First-principles data

| compound | symmetry | system | theory | result | lab value |
|---|---|---|---|---|---|
| Yb2Y2Sb3 | No. 199 | - | r2SCAN meta-GGA | density 7.44 g/cm³; energy above competing phases 25 meV/atom; cohesive energy 4.07 eV/atom; states at Fermi level 0.60 per eV per atom | - |
| AgBr | No. 164 | - | vdW-DF-cx | density 5.79 g/cm³; energy above competing phases 44 meV/atom | AgBr (face centered cubic, Fm-3m): density = 6.47 g/cm³ |
| CuSbBr | R-3m | - | r2SCAN+rVV10 | formation energy -0.23 eV per atom | - |
| HfGeTe3 | C2/m | - | r2SCAN+rVV10 | formation energy -0.59 eV per atom | - |
| NaNH2 | No. 40 | - | r2SCAN+rVV10 | magnetic moment 0.00 μB per atom | - |
| ordered Ge0.5Si0.5 | No. 51 | temperature: 300 | Boltzmann equation in PET-MAD, on a structure that the potential relaxed and DFT didn't | mean lattice thermal conductivity at 300 K by the Boltzmann equation in a learned potential 40.15 W/(m K); lattice thermal conductivity in its best direction at 300 K by the Boltzmann equation in a learned potential 47.12 W/(m K); lattice thermal conductivity in its worst direction at 300 K by the Boltzmann equation in a learned potential 28.13 W/(m K); ratio of the best direction's lattice thermal conductivity to the worst's at 300 K by the Boltzmann equation in a learned potential 1.67; mean lattice thermal conductivity with one isotope of each element at 300 K by the Boltzmann equation in a learned potential 44.68 W/(m K); mean width of the phonons, as a share of their frequency, at 300 K by the Boltzmann equation in a learned potential 0.4 % | - |
| AgO | F-43m | - | r2SCAN meta-GGA | root-mean-square Fermi velocity 3.46 10⁵ m/s | - |
| HgZnAsO4 | No. 2 | - | r2SCAN+rVV10 | formation energy -1.26 eV per atom | - |
| ThB2C | No. 166 | - | r2SCAN meta-GGA | formation energy -0.59 eV per atom | - |
| SrPb4(PO4)3(OH) | No. 173 | - | r2SCAN meta-GGA | volume 14.3 Å³ per atom | - |
| PdGe2S2 | No. 148 | - | r2SCAN meta-GGA | formation energy -0.32 eV per atom | - |
| Al(SeO3)F | No. 143 | - | HSE06 hybrid DFT | computed band gap 6.05 eV | - |
| CsScPb | P4/nmm | - | r2SCAN meta-GGA | formation energy -0.41 eV per atom | - |
| Zn2P2S6 | No. 12 | - | HSE06 hybrid DFT | computed least direct gap 3.58 eV | - |
| SrRu2Sb2 | No. 139 | - | PBEsol with the coupling to phonons | Sommerfeld coefficient γ 4.90 mJ/(mol K²) | - |
| Rb2NaCuS2 | C2/c | - | r2SCAN meta-GGA | volume 29.3 Å³ per atom | - |